DFT results

When HfZrTi2N4 (C2/m) is calculated with r2SCAN+D3(BJ), the density of states within about 0.2 eV of the Fermi energy is 0.388 states/eV per atom.
When δ′-niobium(III) nitride is calculated with PBEsol, the density of states within about 0.2 eV of the Fermi energy is 0.202 states/eV per atom and the energy difference ΔE vs. the rock salt (B1) structure is -154.7 meV per atom.
When α-SnO (P4/nmm) is calculated with PBE+D3(BJ), the density of states within about 0.2 eV of the Fermi energy is 0.033 states/eV per atom and the energy difference ΔE with respect to the Cmce phase is -124.4 meV per atom.
We ran LDA on Co4C2AsCl (P-6m2) and found that its density of states within about 0.2 eV of the Fermi energy is 0.461 states/eV per atom.
When TaSi3C4 (P3m1) is calculated with r2SCAN, the density of states within about 0.2 eV of the Fermi energy is 0.288 states/eV per atom.
We ran AM05 on MnFe3Ni4 (P2/m) (+0.75% biaxial strain in the (001) plane) and found that its density of states within about 0.2 eV of the Fermi energy is 0.960 states/eV per atom, its spin polarization near the Fermi level is 10.47 % and its largest local spin magnetic moment μ_spin is 2.487 Bohr magnetons.
When NaTi2O3 (P-3m1) (-3.6% uniaxial strain along [11-20]) is calculated with PBE, the density of states within about 0.2 eV of the Fermi energy is 0.337 states/eV per atom, the energy relative to the unstrained structure is 10.14 meV per atom and the uniaxial tensile stress (negative in compression) is -8.389 GPa.
We ran PBE on Pd2GeSi (Pmc21) and found that its density of states within about 0.2 eV of the Fermi energy is 0.283 states/eV per atom.
When V4CN3 (Pm-3m) is calculated with SCAN, the density of states within about 0.2 eV of the Fermi energy is 0.758 states/eV per atom.
We ran r2SCAN on Cs2HgInBr6 (P4/mmm) (remark: doubtful) and found that its density of states within about 0.2 eV of the Fermi energy is 0.104 states/eV per atom.
When SnSi2CGe2 (Imm2) (+2% biaxial strain in the (001) plane) is calculated with LDA (remark: doubtful: the k-mesh, or the interpolation on it, may be too coarse), the density of states within about 0.2 eV of the Fermi energy is 0.213 states/eV per atom.
We ran MS2 on zinc-blende GaBi (F-43m) (-0.8% uniaxial strain along [001]) (remark: doubtful: the k-mesh, or the interpolation on it, may be too coarse) and found that its density of states within about 0.2 eV of the Fermi energy is 0.099 states/eV per atom.
We ran MS2 on TiV2 (Fd-3m) and found that its density of states within about 0.2 eV of the Fermi energy is 2.709 states/eV per atom.
When tantalum monophosphide (Fm-3m) is calculated with PBEsol, the density of states within about 0.2 eV of the Fermi energy is 0.677 states/eV per atom, the ⟨vF⟩ is 7.228 10⁵ m/s, the VRH shear modulus G is 83.98 GPa, the VRH Young's modulus is 221.1 GPa, the energy relative to the WC-type phase is 532.8 meV per atom and the Poisson's ratio (Hill) is 0.316.
We ran WC on Co2Ni2GeSi3 (Pm) (+2.4% biaxial strain in the (001) plane, other dimensions held) and found that its density of states within about 0.2 eV of the Fermi energy is 0.399 states/eV per atom, its energy relative to the unstrained structure is 18.09 meV per atom and its direction-averaged in-plane stress σip (positive for tension) is 9.382 GPa.
When a sheet of PbTl2GeTe2 is calculated with PBE (remark: doubtful), the density of states within about 0.2 eV of the Fermi energy is 0.049 states/eV per atom.